[r²SCAN] Hf5CuSb3 (hafnium copper antimonide) (P63/mcm): formation energy = -0.55 eV per atom
[r²SCAN] Bi3TaO7 (P-1): net magnetic moment = 0.00 μB per atom